reduced-density amorphous InGaZnO<sub>4</sub> (ρ = 5.53 g cm⁻³), O atom (bonded to 2 Ga; 3.35 Å from the defect) at an O vacancy holding one H (charge +1; as H on metal; the missing O was bonded to 3 Ga and 1 Zn; nearest metals Ga at 2.1 Å, Zn at 2.2 Å, Ga at 2.4 Å, Ga at 2.5 Å and Ga at 3.1 Å); HSE06 on r2SCAN geometries (remark: such values missed their lab check; a learned potential made the glass; the structure isn't a minimum in HSE06); quadrupole coupling C_Q of ¹⁷O: 5.25 MHz